Computed values

formula, space group, system, method, remark, calculated largest energy gap near the Fermi level [eV], net spin magnetisation per cell [Bohr magnetons], largest single-site spin moment (m_max) [Bohr magnetons]
Cd2ZnS2Te, Cm, "neutral Zn vacancy, 36-atom cell", r2SCAN0, "doubtful: the k-mesh, or the interpolation on it, may be too coarse", 1.220, 0.000, 0.284